beta-Ga2O3 (C2/m), In on Ga's site next to N on O's site | HSE06 hybrid DFT | trap level E_t − E_v (+1/0): 1.62 eV | trap depth E_c − E_t (+1/0): 2.57 eV | trap level E_t − E_v (0/−1): 2.40 eV | trap depth E_c − E_t (0/−1): 1.78 eV